Within vdW-DF-cx, BeHg3S2Se2 in Fmm2 (+2% biaxial strain in the (001) plane, other dimensions held) is found to have an E_strain of 6.929 meV per atom and a mean in-plane stress σ∥ (positive = tensile) of 2.306 GPa. Within r2SCAN meta-GGA, B3 MgSe (+2.25% biaxial strain in the (111) plane, other dimensions held) is found to have an E_strain of 9.262 meV per atom and a mean in-plane stress σ∥ (positive = tensile) of 2.442 GPa. Within PET-OMat-S+D3(BJ) (machine-learned potential), Cu2ZnSnS4 in I-4 (-1.5% uniaxial strain along [001]) is found to have an E_strain of 0.590 meV per atom and a uniaxial normal stress (compression negative) of -0.631 GPa. Within mBEEF, FNa3Te in Pm-3m (-1.6% biaxial strain in the (001) plane) is found to have an E_strain of 2.801 meV per atom and a mean in-plane stress σ∥ (positive = tensile) of -1.133 GPa.